r2SCAN+rVV10 predicts that Ba3Sc2S6 in I4/mmm (at 300 K) has an a-axis lattice thermal conductivity of a single 100 nm grain of 2.2 W/mK, a lattice thermal conductivity along the b axis within a single 100 nm grain of 2.2 W/mK and a single-grain lattice thermal conductivity κ_l (c axis, 100 nm grain) of 0.82 W/mK.
r2SCAN+rVV10 gives BaZn2As2 in Fddd (at 300 K) an a-axis lattice thermal conductivity of a single 100 nm grain of 1.5 W/mK, a lattice thermal conductivity along the b axis within a single 100 nm grain of 1.5 W/mK and a single-grain lattice thermal conductivity κ_l (c axis, 100 nm grain) of 1.4 W/mK.
r2SCAN+rVV10 predicts that SnPtSe4 in P2/m (at T = 600 K) has an a-axis lattice thermal conductivity of a single 100 nm grain of 6.0 W/mK, a lattice thermal conductivity along the b axis within a single 100 nm grain of 7.1 W/mK and a single-grain lattice thermal conductivity κ_l (c axis, 100 nm grain) of 0.46 W/mK.
r2SCAN gives Cu2CdSiSe3S in Cm (at 300 K) an a-axis lattice thermal conductivity of a single 100 nm grain of 1.7 W/mK, a lattice thermal conductivity along the b axis within a single 100 nm grain of 1.6 W/mK and a single-grain lattice thermal conductivity κ_l (c axis, 100 nm grain) of 1.4 W/mK.
r2SCAN gives VMn2S4 in P-1 (at T = 600 K) (remark: metallic, and in good metals electrons carry most of the heat; the lattice part leaves out scattering by electrons, so may be too high) an a-axis lattice thermal conductivity of a single 100 nm grain of 2.3 W/mK, a lattice thermal conductivity along the b axis within a single 100 nm grain of 2.4 W/mK and a single-grain lattice thermal conductivity κ_l (c axis, 100 nm grain) of 2.5 W/mK.
r2SCAN predicts that MoPdBaO6 in P312 (at T = 600 K) has an a-axis lattice thermal conductivity of a single 100 nm grain of 2.0 W/mK, a lattice thermal conductivity along the b axis within a single 100 nm grain of 2.0 W/mK and a single-grain lattice thermal conductivity κ_l (c axis, 100 nm grain) of 1.1 W/mK.
r2SCAN+rVV10 predicts that GaBe2CuTe4 in I-42m (at T = 300 K) has an a-axis lattice thermal conductivity of a single 100 nm grain of 9.4 W/mK, a lattice thermal conductivity along the b axis within a single 100 nm grain of 9.4 W/mK and a single-grain lattice thermal conductivity κ_l (c axis, 100 nm grain) of 6.5 W/mK.
r2SCAN gives TiCs2Ge3O9 in P63/m (at T = 300 K) an a-axis lattice thermal conductivity of a single 100 nm grain of 1.4 W/mK, a lattice thermal conductivity along the b axis within a single 100 nm grain of 1.4 W/mK and a single-grain lattice thermal conductivity κ_l (c axis, 100 nm grain) of 2.2 W/mK.